| Formula | Symmetry | Functional | Interlayer slip barrier per unit area [meV Å⁻²] | Interlayer sliding barrier (at the harder gap if there are two) [meV Å⁻²] |
|---|---|---|---|---|
| AlSiTe3 | P-31m | r2SCAN+rVV10 | 1.58 | 1.58 |